{"compound": "La2CuGa10", "space_group": "I4/mmm", "method": "DFT-r2SCAN", "Vzz(La) [×10²¹ V/m²]": 2.21, "asymmetry parameter η of the La EFG tensor": 0.00, "magnitude of the La quadrupole coupling constant [MHz]": 11.0, "highest pure quadrupole resonance frequency of lanthanum [MHz]": 2.35, "Vzz(Cu) [×10²¹ V/m²]": 0.49, "asymmetry parameter η of the Cu EFG tensor": 0.00}
{"compound": "Mg2HfZn6", "space_group": "Immm", "method": "DFT-r2SCAN", "Vzz(Mg) [×10²¹ V/m²]": 0.15, "asymmetry parameter η of the Mg EFG tensor": 0.80, "magnitude of the Mg quadrupole coupling constant [MHz]": 0.740, "highest pure quadrupole resonance frequency of magnesium [MHz]": 0.202, "Vzz(Hf) [×10²¹ V/m²]": 11.7, "asymmetry parameter η of the Hf EFG tensor": 0.86}
{"compound": "Ra2YIrO6", "space_group": "Fm-3m", "method": "DFT-r2SCAN", "Vzz(Ra) [×10²¹ V/m²]": 0.00, "Vzz(Y) [×10²¹ V/m²]": 0.00, "Vzz(Ir) [×10²¹ V/m²]": 0.00, "Vzz(O) [×10²¹ V/m²]": 7.42, "asymmetry parameter η of the O EFG tensor": 0.00, "magnitude of the O quadrupole coupling constant [MHz]": 4.60}
{"compound": "Tl2PbPo2", "space_group": "R-3m", "method": "r2SCAN+rVV10", "Vzz(Tl) [×10²¹ V/m²]": 1.34, "asymmetry parameter η of the Tl EFG tensor": 0.37, "Vzz(Pb) [×10²¹ V/m²]": -0.56, "asymmetry parameter η of the Pb EFG tensor": 0.75, "Vzz(Po) [×10²¹ V/m²]": -13.7, "asymmetry parameter η of the Po EFG tensor": 0.04}
{"compound": "iron platinum (FePt)", "space_group": "I4_1/amd", "method": "DFT-r2SCAN", "Vzz(Fe) [×10²¹ V/m²]": -1.25, "asymmetry parameter η of the Fe EFG tensor": 0.00}
{"compound": "RbBa3SbO6", "space_group": "R-3c", "method": "DFT-r2SCAN", "Vzz(Rb) [×10²¹ V/m²]": -19.5, "asymmetry parameter η of the Rb EFG tensor": 0.00, "magnitude of the Rb quadrupole coupling constant [MHz]": 62.8, "highest pure quadrupole resonance frequency of rubidium [MHz]": 31.4, "Vzz(Ba) [×10²¹ V/m²]": -19.8, "asymmetry parameter η of the Ba EFG tensor": 0.01}
{"compound": "Y2PdCu", "space_group": "P4/mmm", "method": "DFT-r2SCAN", "Vzz(Cu) [×10²¹ V/m²]": 0.94, "asymmetry parameter η of the Cu EFG tensor": 0.00, "magnitude of the Cu quadrupole coupling constant [MHz]": 5.00, "highest pure quadrupole resonance frequency of copper [MHz]": 2.50}
{"compound": "C18H16CdN14O2", "space_group": "P-1", "method": "r2SCAN+rVV10", "Vzz(Cd) [×10²¹ V/m²]": 9.58, "asymmetry parameter η of the Cd EFG tensor": 0.53, "Vzz(O) [×10²¹ V/m²]": -12.8, "asymmetry parameter η of the O EFG tensor": 0.77, "magnitude of the O quadrupole coupling constant [MHz]": 7.92, "highest pure quadrupole resonance frequency of oxygen [MHz]": 2.18}
{"compound": "HfAu6In", "space_group": "C2/m", "method": "DFT-r2SCAN", "Vzz(Hf) [×10²¹ V/m²]": -5.91, "asymmetry parameter η of the Hf EFG tensor": 0.72, "magnitude of the Hf quadrupole coupling constant [MHz]": 482, "highest pure quadrupole resonance frequency of hafnium [MHz]": 97.6, "Vzz(In) [×10²¹ V/m²]": 6.24, "asymmetry parameter η of the In EFG tensor": 0.06}
{"compound": "EuSeO4", "space_group": "Cmcm", "method": "DFT-r2SCAN", "Vzz(Eu) [×10²¹ V/m²]": -20.5, "asymmetry parameter η of the Eu EFG tensor": 0.04, "magnitude of the Eu quadrupole coupling constant [MHz]": 449, "highest pure quadrupole resonance frequency of europium [MHz]": 135, "Vzz(Se) [×10²¹ V/m²]": -1.52, "asymmetry parameter η of the Se EFG tensor": 0.28}
{"compound": "tungsten tetrachloride (WCl4)", "space_group": "P-1", "method": "r2SCAN+U+rVV10", "Vzz(W) [×10²¹ V/m²]": 32.0, "asymmetry parameter η of the W EFG tensor": 0.71}
{"compound": "NaGa(SeO4)2", "space_group": "C2/m", "method": "DFT-r2SCAN", "Vzz(Na) [×10²¹ V/m²]": -0.94, "asymmetry parameter η of the Na EFG tensor": 0.67, "magnitude of the Na quadrupole coupling constant [MHz]": 2.36, "highest pure quadrupole resonance frequency of sodium [MHz]": 1.26, "Vzz(Ga) [×10²¹ V/m²]": -2.65, "asymmetry parameter η of the Ga EFG tensor": 0.50}
{"compound": "Hf2SeS2", "space_group": "Immm", "method": "DFT-r2SCAN", "Vzz(S) [×10²¹ V/m²]": 0.40, "asymmetry parameter η of the S EFG tensor": 0.97, "magnitude of the S quadrupole coupling constant [MHz]": 0.664, "highest pure quadrupole resonance frequency of sulfur [MHz]": 0.380}
{"compound": "FrCr5Se8", "space_group": "C2/m", "method": "DFT-r2SCAN", "Vzz(Fr) [×10²¹ V/m²]": 19.9, "asymmetry parameter η of the Fr EFG tensor": 0.56}
{"compound": "KHfON", "space_group": "Pca21", "method": "DFT-r2SCAN", "Vzz(K) [×10²¹ V/m²]": -1.58, "asymmetry parameter η of the K EFG tensor": 0.54, "magnitude of the K quadrupole coupling constant [MHz]": 2.30, "highest pure quadrupole resonance frequency of potassium [MHz]": 1.20, "Vzz(Hf) [×10²¹ V/m²]": -13.2, "asymmetry parameter η of the Hf EFG tensor": 0.70}
{"compound": "ZrWCr", "space_group": "Imma", "method": "DFT-r2SCAN", "Vzz(Zr) [×10²¹ V/m²]": -1.94, "asymmetry parameter η of the Zr EFG tensor": 0.84, "magnitude of the Zr quadrupole coupling constant [MHz]": 8.24, "highest pure quadrupole resonance frequency of zirconium [MHz]": 2.24, "Vzz(W) [×10²¹ V/m²]": -6.41, "asymmetry parameter η of the W EFG tensor": 0.23}
{"compound": "C30H30N2O16Tm2", "space_group": "P-1", "method": "r2SCAN+rVV10", "Vzz(N) [×10²¹ V/m²]": -7.21, "asymmetry parameter η of the N EFG tensor": 0.11, "magnitude of the N quadrupole coupling constant [MHz]": 3.56, "highest pure quadrupole resonance frequency of nitrogen [MHz]": 2.77}
{"compound": "Ir2Ge3", "space_group": "R-3c", "method": "DFT-r2SCAN", "Vzz(Ge) [×10²¹ V/m²]": 20.8, "asymmetry parameter η of the Ge EFG tensor": 0.48, "magnitude of the Ge quadrupole coupling constant [MHz]": 98.6, "highest pure quadrupole resonance frequency of germanium [MHz]": 16.1}
{"compound": "Ni6Zn2B", "space_group": "Fm-3m", "method": "DFT-r2SCAN", "Vzz(Ni) [×10²¹ V/m²]": 0.09, "asymmetry parameter η of the Ni EFG tensor": 0.00, "magnitude of the Ni quadrupole coupling constant [MHz]": 0.341, "highest pure quadrupole resonance frequency of nickel [MHz]": 0.170, "Vzz(Zn) [×10²¹ V/m²]": 0.00, "Vzz(B) [×10²¹ V/m²]": 0.00}
{"compound": "Hf4MnPd", "space_group": "P4/mmm", "method": "DFT-r2SCAN", "Vzz(Mn) [×10²¹ V/m²]": -1.27, "asymmetry parameter η of the Mn EFG tensor": 0.00, "magnitude of the Mn quadrupole coupling constant [MHz]": 10.2, "highest pure quadrupole resonance frequency of manganese [MHz]": 3.05, "Vzz(Pd) [×10²¹ V/m²]": -5.11, "asymmetry parameter η of the Pd EFG tensor": 0.00}
{"compound": "PZO (PbZrO3)", "space_group": "Amm2", "method": "DFT-r2SCAN", "Vzz(Pb) [×10²¹ V/m²]": -25.0, "asymmetry parameter η of the Pb EFG tensor": 0.64, "Vzz(Zr) [×10²¹ V/m²]": 2.16, "asymmetry parameter η of the Zr EFG tensor": 0.75, "magnitude of the Zr quadrupole coupling constant [MHz]": 9.21, "highest pure quadrupole resonance frequency of zirconium [MHz]": 2.54}
{"compound": "Sr5Zn4In", "space_group": "P4/mmm", "method": "DFT-r2SCAN", "Vzz(In) [×10²¹ V/m²]": -7.12, "asymmetry parameter η of the In EFG tensor": 0.00, "magnitude of the In quadrupole coupling constant [MHz]": 133, "highest pure quadrupole resonance frequency of indium [MHz]": 22.2}
{"compound": "SrTi2Pt2", "space_group": "I4/mmm", "method": "DFT-r2SCAN", "Vzz(Sr) [×10²¹ V/m²]": 4.15, "asymmetry parameter η of the Sr EFG tensor": 0.00, "magnitude of the Sr quadrupole coupling constant [MHz]": 30.6, "highest pure quadrupole resonance frequency of strontium [MHz]": 5.10, "Vzz(Ti) [×10²¹ V/m²]": 3.81, "asymmetry parameter η of the Ti EFG tensor": 0.00}
{"compound": "SrCaYBiO6", "space_group": "P-1", "method": "DFT-r2SCAN", "Vzz(Sr) [×10²¹ V/m²]": -4.13, "asymmetry parameter η of the Sr EFG tensor": 0.13, "magnitude of the Sr quadrupole coupling constant [MHz]": 30.4, "highest pure quadrupole resonance frequency of strontium [MHz]": 5.07, "Vzz(Ca) [×10²¹ V/m²]": -3.50, "asymmetry parameter η of the Ca EFG tensor": 0.23}